Calculated properties

Calculations on CaMgAu2Sn in No. 119 with HSE06 yield an average volume per atom of 23.3 Å^3/atom. With HSE06, we obtain for TlInCd2F4Cl2 in No. 107 (1 GPa) an average volume per atom of 21.2 Å^3/atom. Calculations on HfTiAsP in P-6m2 with MACE-MPA-0 (machine-learned potential) yield an average volume per atom of 17.7 Å^3/atom. With r²SCAN+D3(BJ), we obtain for Hf2SSe3 in No. 12 an average volume per atom of 24.6 Å^3/atom.